Simulation summary

## reaction Ru(C2H5)Cp(CO)2* → RuCp(CO)2* + C2H5* on Ru(0001) precovered with 3.1 C2H5 per nm², in-plane cell area 1.59 nm²
harmonic transition-state theory on rev-vdW-DF2 results
remark: this method missed its lab check on clean surfaces' barriers; the barrier may be too high, as the path starts above the reactants' lowest state; may be too fast, as any rise to the separated fragments isn't counted
log10 k_fwd (s⁻¹) at 200 °C: 4.8
log10 k_fwd (s⁻¹) at 300 °C: 6.3
log10 k_fwd (s⁻¹) at 400 °C: 7.3
log10 of the reactive sticking probability at 300 °C, assuming no blocking by the layer: 0.0

## wurtzite Al0.67Sc0.33N with compensating vacancies on 2.08% of the cation sites and compensating vacancies on 2.08% of the N sites, stress-free, one quasi-random Al31Sc16N47 cell
r2SCAN results
basal-plane static dielectric constant at fixed strain: 9.61
εzz (static, z ∥ c) at constant strain: 13.95

## gas-phase dissociation Hf(OMe)4(NHMe2) → Hf(OMe)4 + HNMe2
ωB97M-V//ωB97X-D3(BJ) results
remark: not checked against measurements
bond cleavage energy at 0 K: 0.78 eV

## diamond cubic Si, complex formed by In at a substitutional site and Fe at an interstitial site, charge 0, spin 3/2, about C2v symmetry, nucleus: Fe with 9 Si at 2.42 to 2.81 Å and 1 In at 2.74 Å, part of the defect and with the most spin
DD-PBE0 on HSE06 geometries results
atomic spin population (Voronoi partitioning): 2.482 electrons

## the gas-phase reaction Sc(tBu)3 → Sc(tBu)2 + tBu
ωB97M-V//PBE0-D3(BJ) results
remark: not checked against measurements
bond dissociation enthalpy, ΔH_298: 259.9 kJ/mol
reaction Gibbs free energy at 298 K and 1 bar: 198 kJ/mol
reaction Gibbs free energy at 500 K and 1 bar: 155 kJ/mol
reaction Gibbs free energy at 700 K and 1 bar: 113 kJ/mol

## Hf0.5Zr0.5O2:In (Pca2₁, 12.5% cation-site substitution, 3.12% of O sites vacant for charge balance), stress-free, single Hf14Zr14In4O62 special quasirandom structure, collective polarization reversal through the nonpolar tetragonal intermediate
r2SCAN+rVV10 results
remark: the tetragonal structure is distorted
mean anion displacement relative to the cations: 0.469 Å
effective charge of an anion over its travel: -1.96 e

## Al [Fm-3m, no. 225], unsupported 1.15-nm-thick nanosheet with (111) faces, made, 5 atomic layers thick, top surface covered by an ordered oxygen overlayer at 7.3 atoms nm⁻²
r2SCAN results
density of states at the Fermi energy per conductor atom: 0.364 states/(eV atom)

## SiO2(101) (α-cristobalite, 4.9 single silanols/nm²), band of the Si-O stretch of O bonded to Hf and Si (mixed with the bend of OH bonded to Hf and Si; one mode per cell) at the reacting site after the step O-HfCl3* + N2H4 → O-HfCl2(NHNH2)* + HCl (earlier: HfCl4 binds at O-H and loses Cl as HCl), in-plane cell area of 1.6 nm²
PBEsol results
remark: such values missed their lab check in r2SCAN+rVV10; the product may have lower forms
wave number (harmonic): 1016 1/cm

## Si2=N• dangling bond near the Si4O5N2/Si(001) interface, 4.6 Å into the amorphous Si4O5N2 from interface 2, total charge 0, reaction: N-H + H′2 → N-H′ + HH′
r2SCAN results
remark: one path at one site in one model; the reactants have a lower arrangement; not checked against measurements
initial-state energy relative to the isolated neutral passivated site and gas-phase H2: 0.06 eV

## Rh(c-CCHCHCHCH)* → Rh* + c-CCHCHCHCH* on Rh(111)
r2SCAN+rVV10//rev-vdW-DF2 results
remark: the same calculation in rev-vdW-DF2 missed its lab check; the slab's lower magnetic state isn't used
ETS − EIS, with the adsorbed reactant as initial state: 1.01 eV

## 5-layer stack of BN in Ab Ca Bc Ab Ba stacking, anion positions in capital letters, lowest atomic plane first
r2SCAN+rVV10 results
in-plane lattice parameter a constrained to the monolayer value: 2.498 Å

## reaction Ni(CO)3(N2)(g) + e⁻ → Ni(CO)2(N2)⁻(g) + CO(g)
B2GP-PLYP-D3(BJ)//ωB97X-D3(BJ) results
remark: not checked against measurements; the double hybrid and the other functionals disagree; spin-contaminated
thermochemical reaction threshold ΔE(0 K): 2.00 eV

## amorphous InGaZnO4 (cooled at 270 K/ps), Zn atom (neighbours O at 1.86, 1.88 and 1.89 Å; nearest metal Zn at 3.09 Å; 2.22 Å from the defect) at an O vacancy (charge +2; the missing O was bonded to 1 Ga and 2 Zn; nearest metals Zn at 2.2 Å, Zn at 2.4 Å, Ga at 2.5 Å, Ga at 2.7 Å and Ga at 2.7 Å)
HSE06 ΔSCF on r2SCAN geometries results
remark: not checked against measurements; a learned potential made the glass; includes a lasting rearrangement of the glass; without the cell's charged background, about 0.2 eV higher per unit of positive charge
EB(Zn 2p) − ⟨EB(Zn 2p, defect-free film)⟩: 0.33 eV

## pair of neutral Kr and Pt atoms in vacuum, pair energy minus the sum of the isolated-atom energies, lowest state found
scalar-relativistic PBE0 results
remark: not checked against measurements; lacks spin-orbit coupling, which matters here
pair potential V(r) at r = 1.1 Å: 143.6 eV
pair potential V(r) at r = 1.2 Å: 90.68 eV
pair potential V(r) at r = 1.3 Å: 57.59 eV
pair potential V(r) at r = 1.4 Å: 36.50 eV
pair potential V(r) at r = 1.5 Å: 22.89 eV
pair potential V(r) at r = 1.6 Å: 14.08 eV

## Al,Sc-codoped polar orthorhombic (Pca2_1) Hf0.5Zr0.5O2 with Al on 6.25% and Sc on 6.25% of the cation sites and compensating vacancies on 3.12% of the O sites, 0 GPa, one Hf14Zr14Al2Sc2O62 quasirandom supercell, spatially uniform +P to −P switching, cross-plane oxygen motion through Pbcm
r2SCAN+rVV10 results
remark: this method missed its lab check; a more distorted form of the stress-free polar phase is lower; real films switch at far lower fields
theoretical intrinsic coercivity from the steepest slope of the polarization-reversal path, forward: 15.2 MV/cm
intrinsic coercive field for backward switching, from the steepest slope of the energy path: 14.8 MV/cm

## polar orthorhombic (Pca21) HfO2 with Si on 6.25% of the cation sites, clamped to the polar phase's (001) plane at -1% biaxial strain, in its own lowest orientation, one quasi-random Hf30Si2O64 cell
HSE06 on r2SCAN+rVV10 geometries results
remark: not checked against measurements
calculated energy band gap (counting any defect levels): 6.07 eV

## pristine RuAl(110), Al atom (in C2H6Al; bonded to 2 C, and to 2 Ru of the surface) of reacted AlHMe2 (split into C2H6Al (on Ru) and H (on Ru)), adsorbed at a surface density of 1.00 × 10¹⁴ per cm²
PBEsol ΔSCF on r2SCAN+rVV10 geometries results
remark: its lab check passed, but had no case like this; its calibration, in a metal, may not carry over; other products may be lower
binding energy Eb of the aluminum 2p3/2 level with respect to the Fermi energy after calibration to one experimental line: 72.66 eV

## cyclo[C(C)CCHCHCHCH]* on Mo(110)
r2SCAN+rVV10//rev-vdW-DF2 results
remark: the same calculation in rev-vdW-DF2 missed its lab check
formation energy referenced to gas-phase CH4 and H2: 6.89 eV

## IrCl3 adsorbed on Ir(111)
rev-vdW-DF2 results
remark: this method missed its lab check
energy of adsorption (negative = exothermic): -4.65 eV
formation energy relative to Ir(s), HCl(g) and H2(g): -1.35 eV

## gaseous GaH2(OH), name: dihydrido(hydroxo)gallium
CCSD(T)//ωB97X-D3(BJ) results
remark: not checked against measurements
vertical ionisation energy (VIE): 11.35 eV
adiabatic ionisation potential (AIP): 10.59 eV
electron affinity (adiabatic): 0.12 eV
anion vertical detachment energy: 0.94 eV

## substitutional germanium (Ge_Ga) with additional hydrogen near the a-SiO2/a-InGaZnO4 heterointerface, 2.5 Å into the a-InGaZnO4 from interface 1
r2SCAN results
remark: one site in one model; not checked against measurements
EB, positive when bound, relative to interstitial H 6.0 Å deep in amorphous InGaZnO4, EF = E_VBM of amorphous InGaZnO4: -0.30 eV
binding energy (positive if bound) relative to interstitial H 6.0 Å into the amorphous InGaZnO4, Fermi level at mid-gap of amorphous InGaZnO4: -0.30 eV
hydrogen binding energy with respect to interstitial H 6.0 Å into amorphous InGaZnO4 (positive = bound), Fermi level at the conduction-band minimum of amorphous InGaZnO4: -0.30 eV

## amorphous HfO2 with 6.7 OH per nm², reaction O-H* + Hf(MeCp)2Me2 → O-Hf(MeCp)2Me* + CH4 (Hf(MeCp)2Me2 = dimethylbis(methylcyclopentadienyl)hafnium), 1.19 nm² cell
optB88-vdW//r2SCAN+rVV10 results
remark: not checked against measurements; one patch of a glass that a learned potential made
reaction energy with the products still adsorbed, referenced to the separated reactants: -2.84 eV
reaction energy between isolated reactants and isolated products: -2.51 eV
annealed-surface reaction energy, separated reactants to separated products: -2.68 eV
E_des of the gaseous product: 0.33 eV

## gaseous HfH2, name: hafnium dihydride
r2SCAN-D4//ωB97X-D3(BJ) results
remark: not checked against measurements
vertical ionisation energy (VIE): 7.36 eV
adiabatic ionisation potential (AIP): 7.07 eV
vertical EA: 0.60 eV
electron affinity (adiabatic): 0.63 eV
anion vertical detachment energy: 0.75 eV

## CH2CCH on Si-terminated RhSi(011) in the MnP structure, indexed with b < a < c
rev-vdW-DF2 results
nearest surface Si distance from adsorbate C: 1.85 Å
nearest surface Rh distance from adsorbate C: 2.24 Å
intramolecular C–H bond length of the adsorbed species: 1.09 Å
longest C-C bond length in the adsorbate: 1.50 Å

## tetragonal (P42/nmc) HfO2 with Y on 6.25% of the cation sites and compensating vacancies on 1.56% of the O sites, clamped to the polar phase's (001) plane at +1% biaxial strain, in its own lowest orientation, one quasi-random Hf30Y2O63 cell
HSE06 on r2SCAN+rVV10 geometries results
remark: not checked against measurements; the tetragonal cell is distorted, and is tetragonal only on average
calculated energy band gap (counting any defect levels): 5.92 eV

## CH3C(O)N/Cu(111)
rev-vdW-DF2 results
nearest surface Cu distance from adsorbate N: 1.95 Å
nearest surface Cu distance from adsorbate O: 2.08 Å
longest C–H bond in the adsorbed species: 1.10 Å
r(C–C) within the adsorbate: 1.51 Å
intramolecular C–N bond length of the adsorbed species: 1.35 Å
intramolecular C–O bond length of the adsorbed species: 1.28 Å

## non-crystalline Si3N4 with 4.3 surface NH2 and 4.3 surface NH per square nanometer, HfCl4 adsorbed on a full inhibitor layer of hexafluoroacetylacetone (enol) (bound by Hhfac + NH2* → C5HO2F6* + NH3; 1.7 per nm²), A = 1.16 nm² per cell
transition-state theory on r2SCAN+rVV10 results
remark: not checked against measurements; one patch of a glass that a learned potential made; the slab has a lower form; with estimated vibrations
Arrhenius activation energy Ea,des for desorption of the intact molecule, T = 250 °C: 0.90 eV
log10(ν_des / s⁻¹) for desorption of the intact molecule at 250 °C: 18.8
common logarithm of k_des in s⁻¹ for the molecularly adsorbed species leaving intact at 150 °C: 8.0
common logarithm of k_des in s⁻¹ for the molecularly adsorbed species leaving intact at 250 °C: 10.1
common logarithm of k_des in s⁻¹ for the molecularly adsorbed species leaving intact at 350 °C: 11.4

## hydroxylated wurtzite ZnO(0001) surface with 5.6 OH per nm² in bridge sites, surface Zn atom (bonded to 4 O; 1.3 Å below the adsorbate-free surface's top heavy atom; one of 2 alike) beside the adsorbed product of the step O-ZnEt* + O3 → O-Zn(OOOEt)* (earlier: ZnEt2 binds at O-H and loses Et as C2H6), adsorbed at a surface density of 0.92 × 10¹⁴ per cm²
r2SCAN ΔSCF on r2SCAN+rVV10 geometries results
remark: its lab check passed, but had no case like this; the slab has an unscreened polarization field; the product may have lower forms
final-state contribution to the Zn 2p3/2 core-level shift relative to the substrate peak: 0.10 eV

## monoclinic (P21/c) Hf0.5Zr0.5O2 with Sc on 6.25% of the cation sites and compensating vacancies on 1.56% of the O sites, clamped to the polar phase's (001) plane at +1% biaxial strain, in its own lowest orientation, one quasi-random Hf15Zr15Sc2O63 cell
r2SCAN+rVV10 results
average Bader charge of Sc: 2.11 e
average Bader charge of Hf: 2.72 e
average Bader charge of Zr: 2.68 e
average Bader charge of O: -1.35 e

## amorphous multicomponent oxide with In, Ga and Zn cations in a mole ratio of 1:1:2, Zn atom (bonded to 4 O at 1.89 to 2.00 Å), non-defective cell, melt-quench realization 6
r2SCAN with semicore states results
remark: such values missed their lab check; a learned potential made the glass; the sign means little, as η is near 1
⁶⁷Zn quadrupolar coupling constant C_Q: 11.4 MHz

## the reaction Co(tmeda)* → Co(CH3N(CH3)CH2CHN(CH3)CH3)* + H* on Al/Co-terminated CoAl(110), tmeda: tetramethylethylenediamine
rev-vdW-DF2 results
remark: the barrier may be too low, as DFT didn't follow the whole path
C-H bond length in the transition state (breaking bond): 1.41 Å
imaginary frequency of the transition state (magnitude, rigid slab): 805 1/cm
Q_ads^TS (Bader, net): -0.33 e
zero-point energy correction to the forward activation energy: -0.17 eV

## gaseous ZnH(NEt2), name: (diethylamido)hydridozinc
B2GP-PLYP-D3(BJ)//ωB97X-D3(BJ) results
remark: not checked against measurements
vertical ionisation energy (VIE): 7.58 eV
adiabatic ionisation potential (AIP): 7.38 eV